First-principles data

crystal	case	functional	remark	result
Si-O bond-breaking step in wet etching of low-k OSG (modeled by the Si(CH3)(OH)2-OH cluster) by aqueous F⁻	3 additional explicit water molecules, 1 M etchant, associative mechanism	DLPNO-CCSD(T)/CBS//B3LYP-D4 plus ωB97M-V/SMD solvation	this method missed its lab check	ΔG‡(25 °C, largest rise from reactants or any earlier minimum) 86.4 kJ mol⁻¹; decadic logarithm of the Eyring–Polanyi rate per bond in s⁻¹ at 25 °C with etchant at 1 mol dm⁻³ -2.3
Si-O bond breaking by NH2O⁻(aq) in SiO2 modeled as a Si(OH)2F-OSi(OH)3 cluster	3 additional explicit water molecules, 1 M etchant, associative mechanism	ωB97M-V/SMD//B3LYP-D4	this method missed its lab check	ΔG‡(25 °C, largest rise from reactants or any earlier minimum) 55.3 kJ mol⁻¹; decadic logarithm of the Eyring–Polanyi rate per bond in s⁻¹ at 25 °C with etchant at 1 mol dm⁻³ 3.1
hydrolytic cleavage of the germanium–oxygen bond of the GeO2 model compound GeCl(OH)2-OGeH3 by H2O in an aqueous medium	associative route in pure H₂O, 3 explicit waters in addition to the reactants	PBE0-D3(BJ)/SMD//B3LYP-D4	this method missed its lab check	ΔG‡(25 °C, largest rise from reactants or any earlier minimum) 30.5 kJ mol⁻¹; log10(k_Eyring/s⁻¹) per bond at 25 °C in pure water 7.4
reaction in which the OH⁻ anion, accompanied by the N(CH3)4⁺ cation, splits the Si–C bond of Si(OSiH3)3–CH3 (a cluster model of a low-permittivity organosilicate) in water	3 additional explicit water molecules, 1 M preassociated etchant, associative pathway	LC-ωPBE-D3(BJ)/SMD//B3LYP-D4	this method missed its lab check	ΔG‡(25 °C, largest rise from reactants or any earlier minimum) 138.2 kJ mol⁻¹; log10(k_Eyring/s⁻¹) per bond at 25 °C with 1 mol/L pre-associated etchant -11.4